clean (110) surface of InAs, reaction NH3(g) → NH2* + H* (dissociative adsorption; NH2 goes to the In atom and H to the As atom) at two bonded surface atoms (bare In and bare As), 1.57 nm² cell
functional: r²SCAN+rVV10
Bader charge of the reacting As atom at the transition state: -0.53 e
Bader charge of the reacting In atom at the transition state: 1.02 e
Bader charge of the reacting N atom at the transition state: -1.23 e
Bader charge of the reacting H atom at the transition state: 0.04 e

reaction TiCpCl3* + SiCl3* → TiCpCl2* + SiCl4* on Si-terminated C49-TiSi2(021) (axes a < c < b)
functional: harmonic transition-state theory on r²SCAN+rVV10//rev-vdW-DF2
remark: the same calculation in rev-vdW-DF2 missed its lab check on barriers; the surface itself rearranges; a lower path, on which other bonds change too, may exist
log10 of the backward rate constant in s⁻¹ (300 °C, per site at unit coverages): -8.4

amorphous LaAlO3, reaction La-O + CH3OH → La-OCH3 + H-O of one molecule with one La-O bond, at one 2.45 Å bond picked for a low transition state, with the attacked La bonded to 7 O, and the leaving O to 1 Al and 2 La at angles of 96° and 122° to the bond
functional: r²SCAN+rVV10
remark: this method missed its lab check on reaction energies; a learned potential made the glass; other bonds change too; the search is unsure in glasses with a metal; the molecule falls apart with no barrier; the attacked bond doesn't fully break; includes a lasting rearrangement of the glass
reaction energy (from the free gas and the empty glass, negative if favourable): -0.21 eV

zinc-blende InP (F-43m), Fe_In center, in its lowest form at each charge
functional: DD-r²SCAN
transition level above valence band (0/-1): 0.82 eV
pressure coefficient of the transition level's height above the valence band (0/-1): 4 meV/GPa
pressure coefficient of the transition level's depth below the conduction band (0/-1): 83 meV/GPa
lab value: InP (F-43m): defect level above the valence band 0.73 eV (for Fe, acceptor, most probable value)

hydroxylated α-Al2O3(0001), with 15.3 bridging OH per nm², C atom (in C12H29N3Ta; bonded to 3 H and C; one of 7 alike) of the adsorbed product of the step O-H* + Ta(NtBu)(NEt2)3 → O-Ta(NtBu)(NEt2)2* + HNEt2, coverage 0.73 per nm²
functional: HSE06 ΔSCF on r²SCAN+rVV10 geometries
remark: its lab check passed, but had no case like this; the product may have lower forms
core-level C 1s binding energy (from the vacuum level of the adsorbate-free surface, calibrated to one measured line): 288.72 eV

A-type La2O3, H_i–Y_La pair, charge 0, spin 1/2, about Cs symmetry, nucleus: Y with 7 O at 2.24 to 2.74 Å, part of the defect, 4.8 Å from the atom with the most spin
functional: DD-PBE0 on HSE06 geometries
remark: this charge is never the stable one; the isotropic part lacks core polarization
isotropic ⁸⁹Y hyperfine coupling a: -3.41 MHz
axial ⁸⁹Y hyperfine coupling b (A∥ = a + 2b): -0.42 MHz

neutral complex [Au(SO4)(OH)(H2O)2] in water, square planar, singlet, ligand bound by 1 sulfuryl O; ligand, in any protonation state: sulfate
functional: B3LYP-D4/C-PCM with 12 explicit outer waters
mean bond length from Au to the ligand's sulfuryl O: 1.997 Å
mean bond length from Au to hydroxide: 1.965 Å
mean bond length from Au to water: 2.034 Å
number of hydrogen bonds donated to the outer waters: 4
number of hydrogen bonds accepted from the outer waters: 5

W(301) surface (Im-3m), unreconstructed, vicinal to (100)
functional: RPBE on rescaled PBEsol geometries
remark: not checked against measurements
work function: 3.94 eV
lab value: W (Im-3m): work function 4.5 eV (bulk metal)

gaseous GeCl4(NMe3), name: tetrachloro(trimethylamine)germanium
functional: binary-encounter-Bethe (BEB) theory on G0W0 levels//ωB97X-D3(BJ)
remark: not checked against measurements
electron-impact ionization rate coefficient (Maxwellian electrons, kT = 2 eV): 5.3e-16 m³/s
electron-impact ionization rate coefficient (Maxwellian electrons, kT = 3 eV): 5e-15 m³/s
electron-impact ionization rate coefficient (Maxwellian electrons, kT = 5 eV): 3.6e-14 m³/s
electron-impact ionization rate coefficient (Maxwellian electrons, kT = 10 eV): 2e-13 m³/s

the reaction (CH3)3CNH2* → (CH3)3CNH* + H* on Mo(110) precovered with 5.3 Br per nm², 1.12 nm² cell
functional: optB88-vdW//rev-vdW-DF2
remark: the same calculation in rev-vdW-DF2 missed its lab check on clean surfaces' barriers; the layer rearranges into a higher form than its reference, and a lower one may exist
activation barrier from the adsorbed reactant: 1.14 eV
energy of the transition state less that on the clean surface, both relative to the gas: 0.72 eV

amorphous In-Ga oxide (In:Ga = 2:1), O atom (neighbours In at 2.12 Å (which has 5 O), In at 2.13 Å (5 O), Ga at 2.20 Å (5 O), In at 2.38 Å (6 O); 2.22 Å from the defect) at an O vacancy (charge +2; the missing O was bonded to 4 In; nearest metals In at 2.2 Å, In at 2.3 Å, In at 2.3 Å, In at 2.5 Å and In at 3.6 Å)
functional: LAK with a full core hole on r²SCAN geometries
remark: such values missed their lab check; a learned potential made the glass
shift of the onset of the O K-edge absorption (relative to the same atom without the defect): 0.02 eV
shift of the centroid of the O K-edge absorption (relative to the same atom without the defect): -0.96 eV

CH3CHC* → CH2CHC* + H* over the clean Al-terminated D023-ZrAl3(110) surface
functional: r²SCAN+rVV10//rev-vdW-DF2
remark: the same calculation in rev-vdW-DF2 missed its lab check
activation barrier from the adsorbed reactant: 1.24 eV

SiO2 on Si(001), O atom (bonded to 1 Si at 1.62 Å and 1 Sb at 1.98 Å with an angle of 135°; bonded to the added Sb; 1.7 Å into the amorphous SiO2 from the interface) at a Si dangling bond (backed by three O) with Sb in place of the Si (charge 0; 3.0 Å into the amorphous SiO2 from the interface) in a stack
functional: hybrid DFT (HSE06)
remark: one small model of the interface
intrinsic-atomic-orbital (IAO) charge of O (ground state): -0.93 e

ZnGaInO4 (P2/m), Zn_Ga–W_In pair, Ga and Zn ordered in rows, charge +1, spin 1/2, on the In site with 6 O at a mean 2.19 Å, about C1 symmetry, nucleus: Zn with 4 O at 1.96 to 2.04 Å, 3.61 Å from the atom with the most spin
functional: PBEsol on HSE06 geometries
quadrupole coupling eQVzz/h of ⁶⁷Zn: 8.09 MHz
net spin on the atom (in its Voronoi cell): 0.002 electrons

amorphous In-Ga-Zn oxide (In:Ga:Zn = 2:1:2), O atom (bonded to 1 In and 2 Zn; 3.45 Å from the defect) at interstitial H (charge +1; as a hydroxyl; nearest metals Zn at 2.5 Å, In at 2.6 Å, In at 2.7 Å, Zn at 2.9 Å and In at 3.1 Å)
functional: DFT (r2SCAN)
remark: such values missed their lab check; a learned potential made the glass
quadrupole coupling C_Q of ¹⁷O: 4.74 MHz
field-gradient asymmetry η: 0.78

aqueous cleavage of the Si-C bond of Si(OH)2-CH2 in the ring Si(OH)2CH2(SiH2CH2) (a cluster model of SiC or SiCO) by HF2⁻, 3 further explicit waters, etchant at 1 mol/L, associative path
functional: ωB97M-V/C-PCM//B3LYP-D4
remark: this method missed its lab check; the change with temperature is unreliable
log10 of the Eyring rate per bond in s⁻¹ (80 °C, 1 mol/L of etchant): -0.1